Simulation summary

Sr2Ca4TeSeS4 (C2) by r²SCAN → static dielectric constant 12.3
SrZrSO₆ (P312) by r²SCAN+D3(BJ)-ATM (remark: without LO-TO splitting) → highest zone-center phonon 757 cm⁻¹
F (R-3m), at 1.5 GPa by rVV10 → volume 12.2 Å³ per atom
HfZrCSe (P6₃mc) by PET-MAD-S 1.6 (machine-learned potential) → lowest optical phonon at the zone centre (negative if imaginary) 74.70 cm⁻¹
Pt3InC (Pm-3m) by GGA-PBEsol (remark: without LO-TO splitting) → highest zone-center phonon 376 cm⁻¹
Ca₂AuO₂Br (R-3m), -4.5% biaxial strain in the (0001) plane by r²SCAN → lattice constant a 3.626 Å, lattice constant c 29.48 Å, density 5.773 g/cm³, mean distance to the nearest neighbour 2.251 Å, shortest distance from O to its first shell of neighbours 2.018 Å, longest distance from O to its first shell of neighbours 2.192 Å
Ag₂SiS₃ (Cc) by HISS → electron effective mass 0.25 electron masses
WIr (P4/mmm) by r²SCAN → bulk modulus 362 GPa
LiI (P-3m1), -1% uniaxial strain along [1-100] by HSE06+D3 → mean transverse strain 0.326 %
Zn4AsPN6 (Cm) by HSE06+BSE → refractive index at 589 nm with excitons 2.387
ZnGa4P4S (R3m) by GGA-PBEsol (remark: doubtful) → lattice thermal conductivity along the c axis at 300 K 32.98 W/(m K)
AlB₄N₅ (I-4m2), -0.75% biaxial strain in the (001) plane by r²SCAN → theoretical smallest direct gap 4.362 eV
AgAuAl₂O₄ (P-6m2), +1% uniaxial strain along [0001] by PET-OMat-S (machine-learned potential) → mean lattice thermal conductivity at 300 K 29.67 W/(m K), lattice thermal conductivity across the c axis at 300 K 32.71 W/(m K), lattice thermal conductivity along the c axis at 300 K 23.61 W/(m K), mean lattice thermal conductivity at 300 K with a single isotope of each element 29.86 W/(m K)
ordered Ga₀.₇₅Al₀.₂₅As₀.₇₅P₀.₂₅ (R3m) by DFT-LDA → volume 21.6 Å³ per atom
Pt₂GaSi (P4/mmm) by PET-OMat-S (machine-learned potential) (remark: without LO-TO splitting) → highest zone-center phonon 288 cm⁻¹
ordered Ba₀.₂₅Ca₀.₇₅S (P4/mmm), at 2 GPa by GGA-PBEsol → lowest optical phonon at the zone centre (negative if imaginary) 59.01 cm⁻¹